Computed values

Within DFT (r2SCAN), PuNiIr (Imma) is found to have a width of hyperbolic range of 0.00 eV and a mean interband ε2 from 800 to 2500 nm of 57.

Ca₆RhAg₂ (P6̄2m, No. 189) was studied in DFT (r2SCAN), where its width of hyperbolic range equals 0.00 eV and its mean interband ε2 from 800 to 2500 nm equals 39.

Within DFT (r2SCAN), LaPd₂Ge₂ (P4/nmm, No. 129) is found to have a width of hyperbolic range of 0.00 eV and a mean interband ε2 from 800 to 2500 nm of 34.

Within DFT (r2SCAN), Rh₃AgIn₄ (R3̄m, No. 166) is found to have a width of hyperbolic range of 0.00 eV and a mean interband ε2 from 800 to 2500 nm of 44.

Within DFT (r2SCAN), Pt₅CuZn₆ (P2/m, No. 10) is found to have a width of hyperbolic range of 0.00 eV and a mean interband ε2 from 800 to 2500 nm of 25.

CaY₂Rh₂ (P4/mbm, No. 127) was studied in DFT (r2SCAN), where its width of hyperbolic range equals 0.00 eV and its mean interband ε2 from 800 to 2500 nm equals 38.

Ti₄ZnGeC₂ (P6̄m2, No. 187) was studied in DFT (r2SCAN), where its width of hyperbolic range equals 0.00 eV and its mean interband ε2 from 800 to 2500 nm equals 38.

Sc₂PdPt₂Zn (Ibam, No. 72) was studied in DFT (r2SCAN), where its width of hyperbolic range equals 0.00 eV and its mean interband ε2 from 800 to 2500 nm equals 47.

Within DFT (r2SCAN), ZrAgZn17 (R3m) is found to have a width of hyperbolic range of 0.00 eV and a mean interband ε2 from 800 to 2500 nm of 62.

PtSi (platinum monosilicide) (P6₃/mmc, No. 194) was studied in DFT (r2SCAN), where its width of hyperbolic range equals 0.00 eV and its mean interband ε2 from 800 to 2500 nm equals 12.

Within DFT (r2SCAN), Zr₆CuAg (I4/mmm, No. 139) is found to have a width of hyperbolic range of 0.00 eV and a mean interband ε2 from 800 to 2500 nm of 51.

Within DFT (r2SCAN), ZrPd₉Cu₂ (P4/mmm, No. 123) is found to have a width of hyperbolic range of 0.00 eV and a mean interband ε2 from 800 to 2500 nm of 54.

Y₂Ag₂Al (Immm, No. 71) was studied in DFT (r2SCAN), where its width of hyperbolic range equals 0.00 eV and its mean interband ε2 from 800 to 2500 nm equals 40.

ordered ScPtIn₁.₅Al₀.₅ (Cm, No. 8) was studied in DFT (r2SCAN), where its width of hyperbolic range equals 0.00 eV and its mean interband ε2 from 800 to 2500 nm equals 30.

Au₄In₂SnBi (Fmmm, No. 69) was studied in DFT (r2SCAN), where its width of hyperbolic range equals 0.00 eV and its mean interband ε2 from 800 to 2500 nm equals 34.

Y₂Sn₃ (P4/m, No. 83) was studied in DFT (r2SCAN), where its width of hyperbolic range equals 0.00 eV and its mean interband ε2 from 800 to 2500 nm equals 43.